Computed values

When the (11-20) surface of Sc2Te3 (R-3) (10.6 Å film) is calculated with SCAN, the theoretical band gap is 0.8 eV. We ran HSEsol on Co4P4TeSe3 (Pc) and found that its hole effective mass mh* harmonically averaged over directions is 0.389 m₀ and its energy relative to the composition-weighted average of CoPSe and CoPTe in their Pbca forms is 22.25 meV per atom. When a neutral Ba vacancy (V_Ba) (site 1 of 2) in CaBa3F8 (I4/mmm) (24-atom supercell, referenced to the pure elements) is calculated with WC, the E_f is 13.8 eV. When Ca2Pd3Ag (R-3m) is calculated with vdW-DF2, the electronic density of states near the Fermi level (within about 0.4 eV) is 0.400 states/eV per atom. When a Zn dopant on an Al site (Zn_Al) (next to 6 Al, 4 Co, 3 Ir and 1 Ni) in Al4NiCo2Ir (R-3m) (1-in-16 replacement) is calculated with PBEsol+DMFT, the maximum PM-phase persistent d-shell moment is 0.347 Bohr magnetons and the maximum equal-time d-shell moment is 1.353 Bohr magnetons. We ran vdW-DF2 on the (100) surface plane of Hg4CdSSe4 (I-4m2) (slab thickness = 8.6 Å) (remark: doubtful: it includes the strain energy of another functional's geometry) and found that its surface formation energy is 0.2 J/m². We ran HSE06 on the (001) surface plane of Ag2SrGeS4 (I222) (slab thickness = 3.8 Å) and found that its E_vac − E_CBM is 3.3 eV. When neutral Ni on the Pb site (Ni_Pb) (7-fold site) in Pb4Ni3La4 (R3) (33-atom supercell, referenced to the pure elements) is calculated with MACE-MPA-0 (machine-learned potential), the E_f is -0.6 eV. We ran r2SCAN+SOC on the (100) surface of LaRh2Si2N (I4/mmm) (6.0 Å film) and found that its theoretical band gap is 0.0 eV. When FeCrSi (F-43m) is calculated with PBEsol, the V/N is 12 Å³/atom. When Rh5Cr2 (C2/c) is calculated with r2SCAN+rVV10 (remark: doubtful: it includes the strain energy of another functional's geometry), the ΔHf is 0.0 eV atom⁻¹. We ran HSE06 on a Sc dopant on a Ga site (Sc_Ga) in gallium antimonide (1-in-16 replacement) and found that its theoretical maximum gap around the Fermi energy is 0.917 eV and its theoretical gap between the highest occupied and lowest unoccupied levels is 0.917 eV. In the lab, undoped GaSb (zinc-blende, F-43m) shows a band gap of 0.68 eV (direct). When bismuth oxyselenide (C2/c) is calculated with PBEsol, the lowest q = 0 optical phonon frequency ν_opt (minus sign if imaginary) is 49.48 cm-1. We ran BEEF-vdW on Ni2RhAl4 (I4/mmm) and found that its electronic density of states near the Fermi level (within about 0.4 eV) is 0.803 states/eV per atom. We ran PBEsol on the (110) surface of CaTi2Ir3 (P4/mmm) (8.6 Å film) and found that its work function φ is 4.0 eV. We ran HSE06 on the (010) surface plane of AlInTe3 (Cc) (slab thickness = 12.9 Å) and found that its theoretical minimum direct band gap is 1.859 eV. We ran r²SCAN on a neutral Ru vacancy (site 1 of 2) in Sr2Ru3O8 (C2/m) (26-atom cell) and found that its average nearest-neighbor outward relaxation at the defect site is 0.281 Å and its maximum host-atom displacement is 0.507 Å. When a neutral Al vacancy (V_Al) (next to 4 Al, 2 Ir and 8 Sc) in Al3IrSc4 (Pmmm) (32-atom supercell, referenced to the pure elements) is calculated with r²SCAN, the E_f is 1.3 eV. When RhLiSe2 (P-3m1) is calculated with N12 (remark: without LO-TO splitting), the highest Γ-point phonon frequency is 285 cm-1. We ran HSE06 on a Bi dopant on a Cu site (Bi_Cu) in CuLaO3 (R-3c) (1-in-8 replacement) (remark: doubtful: the cells may differ in a second way, such as a distortion that only some of them made, so their differences needn't come from the stated change) and found that its electronic density of states near the Fermi level (within about 0.4 eV) is 0.067 states/eV per atom. When the (11-20) surface plane of PtSrBaGe (R3m) (slab thickness = 4.4 Å) is calculated with r2SCAN+SOC (remark: doubtful), the electronic density of states near the Fermi level (within about 0.2 eV) is 0.983 states/eV per atom. When a Tl dopant on a Cs site (Tl_Cs) in Hg3Cs2I8 (P1) (1-in-4 replacement) is calculated with HSE06 (remark: doubtful: it includes the strain energy of another functional's geometry), the ΔE_sub is 2.1 eV. When a neutral Te interstitial in Sr4CaTe5 (I4/mmm) (30-atom cell, from the pure elements) is calculated with HSE06 (remark: doubtful: it includes the strain energy of another functional's geometry), the E_f is 1.8 eV. When Mn substituting for V in Nb2VW (P4/mmm) (1 in 8) is calculated with PBEsol (remark: not the ground state; doubtful), the ΔE_sub is -0.2 eV.